Computed values

Q: What does PBEsol + Landauer transport give for Sc solute at the (11-21)[1-100] STGB in hcp Ru (substitutional solute on the Ru site, 2.39 atoms nm⁻²) (remark: the same calculation in r2SCAN missed its lab check on pure metals' clean boundaries; may not be converged)?
A: The ΔRA relative to the clean boundary is 0.178 fΩ m², the specific resistance is 0.576 fΩ m², the mean probability of electron backscattering at the interface is 47.3 % and the conductance per area from the Landauer formula is 0.8217 ×10¹⁵ S/m².

Task: estimate the RPBE on rescaled r²SCAN geometries result for a free-standing (10-10) slab, 0.51 nm thick, of TaN [#187] ([0001] transport at 300 K, 4 atomic planes, top and bottom surfaces differ, upper one terminated by Ta) (remark: not checked against measurements; a lower magnetic state may have been missed).
Answer: G_ball/W 4.46 G₀/nm, Sharvin conductance per unit area 0.673 ×10¹⁵ S/m², ballistic conductance per unit area normalised by its bulk value 24.1 and conductivity relative to bulk at the same constant relaxation time 30.4

Task: estimate the r²SCAN with HSE06 band edges result for a Cr-on-Si substitution (CrSi) in β-Si3N4 (remark: this method missed its lab check).
Answer: highest stable charge state 1 e and lowest thermodynamically stable charge state -2 e

Q: What does DD-PBE0 on HSE06 geometries give for a S-on-O substitution (SO) in monoclinic HfO2 (charge +3, spin 1/2, on the O site with 3 Hf at a mean 2.08 Å, about C1 symmetry, nucleus: Hf with 7 O at 2.02 to 2.24 Å and 1 S at 3.23 Å, 3.23 Å from the atom with the most spin) (remark: this charge is never the stable one; the isotropic part lacks core polarization)?
A: The isotropic hyperfine coupling constant of ¹⁷⁷Hf is 7.78 MHz and the ¹⁷⁷Hf anisotropic hyperfine parameter b (A∥ = a + 2b) is 1.05 MHz.

Q: What does LAK give for a vacancy on an O site in a stack of m-HfO2(001) with Ti3AlC(001) electrodes on both sides (3-fold Hf-coordinated site in m-HfO2, 8.7 Å from the electrode's outermost plane at interface 1, 7.5×10¹³ cm⁻²) (remark: one site in one model)?
A: The q at EF of the electrode is 0.00 e and the Bader electron transfer from the defect to the electrode is 0.01.

Task: estimate the transition-state theory with Eckart tunneling on r²SCAN-D4//ωB97X-D3(BJ) result for the gas-phase reaction Ti(N(CH3)2)4 + cyclo[NHSiH2NHSiH2] → Ti(cyclo[NSiH2NHSiH2])(N(CH3)2)3 + HN(CH3)2 (second reactant: a molecular model of a silazane ring of two Si; surface modeled: silicon nitride) (remark: not checked against measurements; a structure keeps a stray imaginary mode).
Answer: log₁₀[k∞(100 °C)/(cm³ molec⁻¹ s⁻¹)] -19.7, log₁₀[k∞(200 °C)/(cm³ molec⁻¹ s⁻¹)] -19.0, log₁₀[k∞(300 °C)/(cm³ molec⁻¹ s⁻¹)] -18.4 and log₁₀[k∞(400 °C)/(cm³ molec⁻¹ s⁻¹)] -18.0

Task: estimate the transition-state theory on ωB97M-V//r²SCAN+rVV10 result for the etch step CH3F(g) → CH3 (on 1 O) + F (on 1 W) (CH3F breaking its C-F bond) on bare m-WO3(001) surface (cell area 1.08 nm²) (remark: not checked against measurements).
Answer: log10(rate/s⁻¹) per free site, from the gas at 1 Torr and 250 °C -10.8, log10(rate/s⁻¹) per free site, from the gas at 1 Torr and 600 °C -5.9, log10 of the unimolecular rate constant in s⁻¹ at 25 °C, adsorbed state to transition state -20.6, log10 of the unimolecular rate constant in s⁻¹ at 250 °C, adsorbed state to transition state -6.8 and log10 of the unimolecular rate constant in s⁻¹ at 600 °C, adsorbed state to transition state 0.6

Task: estimate the r²SCAN with a full core hole result for an O atom (neighbours Ga at 1.88 Å (which has 5 O), Zn at 1.93 Å (4 O), In at 2.11 Å (6 O)) in amorphous oxide with a metal composition of In:Ga:Zn = 4:2:3 (defect-free, melt-quenched sample 3, broadened by 1 eV, energy scale aligned to the experimental peak of ZnO) (remark: not checked against measurements; a learned potential made the glass).
Answer: O K-edge absorption intensity at the top of peak 1 of 3 (as a cross section) 0.85 Mb, O K-edge XAS peak cross-section (peak 2 of 3) 0.73 Mb and absolute height of the 3rd of 3 oxygen K-edge absorption peaks 0.57 Mb

Q: What does r²SCAN ΔSCF give for a pair made of an O-on-S substitution and an O-on-S substitution (OS–OS) in 2H-MoS2 (2H polytype, at the measured lattice, charge 0, atom: Mo with 2 O at 2.06 Å and 4 S at 2.40 Å, 2.1 Å from the defect) (remark: such values missed their lab check, which had only other elements)?
A: The Mo 3d core-level shift relative to the perfect crystal is 0.47 eV, the initial-state contribution to the Mo 3d core-level shift relative to the perfect crystal is 0.47 eV and the core-hole screening component of the molybdenum 3d XPS chemical shift vs. the defect-free crystal is 0.00 eV.

Q: What does LDA give for ZrO2:Y,Ti (antipolar Pbca, Y = 6.25% of cations, Ti = 3.12% of cations, compensating V_O = 1.56% of O sites) (relaxed lattice parameters and positions (zero stress), one Zr29Y2TiO63 SQS, no configurational averaging) (remark: not checked against measurements)?
A: The smallest of the three pseudocubic lattice parameters is 5.010 Å, the pseudocubic lattice parameter bpc, with apc ≤ bpc ≤ cpc is 5.031 Å and the longest edge of the pseudocubic cell is 5.215 Å.

Q: What does HSE06 (partly with r²SCAN force constants) + T-matrix and Boltzmann transport give for an In-on-Al substitution (InAl) in zincblende AlP (with 1 × 10²⁰ cm⁻³ of charge-neutral defects) (remark: the same calculation in r2SCAN missed its lab check)?
A: The average phonon-defect scattering rate at 1 THz due to the mass difference only is 0.44 ns⁻¹, the average phonon-defect scattering rate at 1.5 THz due to the mass difference only is 3.4 ns⁻¹, the average phonon-defect scattering rate at 2 THz due to the mass difference only is 23 ns⁻¹, the average phonon-defect scattering rate at 3 THz due to the mass difference only is 210 ns⁻¹, the average phonon-defect scattering rate at 4 THz due to the mass difference only is 71 ns⁻¹ and the average phonon-defect scattering rate at 6 THz due to the mass difference only is 54 ns⁻¹.

Task: estimate the CCSD(T)//ωB97X-D3(BJ) result for the gas-phase dissociative ionization e⁻ + WFCl → WF⁺ + Cl + 2 e⁻ (remark: not checked against measurements; a ground state's spin is unsure).
Answer: thermodynamic threshold energy at 0 K 12.82 eV

Task: estimate the r²SCAN ΔSCF result for a Ga atom (with a share of the trapped electrons; neighbours O at 1.84, 1.93 and 1.95 Å; nearest metal Zn at 2.40 Å; 3.74 Å from the defect) at an O vacancy holding one H (charge -1; as H on metal; the missing O was bonded to 1 Ga and 3 Zn; nearest metals Ga at 1.7 Å, Zn at 1.8 Å, Zn at 2.1 Å, Ga at 3.7 Å and In at 3.7 Å) in low-density amorphous InGaZnO4 (4.75 g/cm³) (remark: not checked against measurements; a learned potential made the glass; it may ionize in a larger cell; metals trap two of the electrons, and in HSE06 such forms are almost never as stable as charge +1; without the cell's charged background, about 0.2 eV higher per unit of positive charge).
Answer: Ga 2p XPS binding energy shift vs. the mean over Ga atoms in the defect-free film -0.94 eV

Q: What does harmonic transition-state theory on rev-vdW-DF2 give for the reaction Ti(CH3CH(CH3)O)* + H* → Ti* + CH3CH(CH3)OH* on Al-terminated Al3Ti(110) (remark: this method missed its lab check on barriers; only an estimate, as no saddle converged)?
A: The common logarithm of the rate constant of the forward reaction in s⁻¹ per site, at 200 °C and unit coverages is -9.9, the common logarithm of the rate constant of the forward reaction in s⁻¹ per site, at 300 °C and unit coverages is -5.9, the common logarithm of the rate constant of the forward reaction in s⁻¹ per site, at 400 °C and unit coverages is -3.0 and the log₁₀(k_−1/s⁻¹), reverse step, per site with θ = 1 for each reacting adsorbate, T = 300 °C is 8.3.

Q: What does HISS give for an O vacancy in amorphous Ga-Zn oxide (Ga:Zn = 1:1) (mean over samples) (remark: a learned potential made the glass; not checked against measurements)?
A: The migration energy for long-range transport measured from the global-minimum site, charge state +2 is 2.05 eV.

Task: estimate the r²SCAN+rVV10//rev-vdW-DF2 result for adsorbed BO on the Ru/Si-terminated (110) surface of CsCl-type RuSi (remark: the same calculation in rev-vdW-DF2 missed its lab check).
Answer: formation energy referenced to gas-phase BH3, H2O and H2 -1.69 eV

Task: estimate the LAK on r²SCAN geometries result for a Ga atom (bonded to 4 O at 1.80 to 1.91 Å) in non-crystalline Ga2O3 (quenched structure 2, no defects) (remark: such values missed their lab check; a learned potential made the glass).
Answer: ⁷¹Ga quadrupole coupling constant (C_Q) -26.2 MHz

Q: What does ωB97M-V//ωB97X-D3(BJ) give for the gas-phase dissociative ionization e⁻ + InBr3(thf) → InBr2(thf)⁺ + Br + 2 e⁻ (thf: tetrahydrofuran) (remark: not checked against measurements)?
A: The thermodynamic threshold energy at 0 K is 9.97 eV.

Q: What does LAK on r²SCAN geometries give for an H atom (neighbours Ga at 1.79 Å (which has 4 O), Ga at 1.79 Å (4 O); nearest O at 2.49 and 2.50 Å) at an O vacancy holding one H (charge +1; as H on metal; the missing O was bonded to 3 Ga; nearest metals Ga at 1.8 Å, Ga at 2.0 Å, Ga at 2.3 Å, Zn at 3.2 Å and Ga at 3.3 Å) in amorphous Ga-Zn mixed oxide with a molar Ga-to-Zn ratio of 2:1 (remark: such values missed their lab check, which had only other elements; a learned potential made the glass)?
A: The ²H quadrupolar coupling constant (C_Q) is 0.055 MHz and the electric field gradient asymmetry parameter is 0.27.

Task: estimate the PBEsol ΔSCF on r²SCAN geometries result for Sc on Ti's site in anatase TiO2 [I41/amd] (charge -1, atom: O with 2 Ti at 1.90 to 1.91 Å and 1 Sc at 2.12 Å, 2.1 Å from the defect) (remark: such values missed their lab check).
Answer: O 1s core-level shift relative to the perfect crystal -0.23 eV

Q: What does B2GP-PLYP-D3(BJ)//ωB97X-D3(BJ) give for the dissociative attachment process e + FNO2 → O⁻ + FNO in the gas phase (remark: not checked against measurements)?
A: The thermodynamic threshold energy at 0 K is 1.45 eV.

Task: estimate the r²SCAN+rVV10 result for wurtzite-structure GaN containing 2.08 at.% lithium and 4.17 at.% titanium relative to total cations (relaxed lattice parameters and positions (zero stress), one Ga45Ti2LiN48 SQS, no configurational averaging) (remark: not checked against measurements).
Answer: κ⊥ (static, perpendicular to c, fixed strain) 9.96 and static dielectric constant parallel to c at constant strain, ε∥^S 11.18

Q: What does PBEsol on r²SCAN geometries give for a Ta-on-Zr substitution (TaZr) in ZrN [#225] (remark: not checked against measurements)?
A: The dissolution energy of Ta with elemental bulk Ta and Zr as reference states is 1.69 eV.

Q: What does rev-vdW-DF2 give for TiCpCl2 adsorbed on Si-terminated TiSi(210) (axes b < c < a)?
A: The net atoms-in-molecules (AIM) charge of the adsorbate is -0.31 e, the ΔΦ_ads at an area of 0.97 nm² per adsorbate is -0.50 eV and the harmonic ν_max of the adsorbate is 3159 cm⁻¹.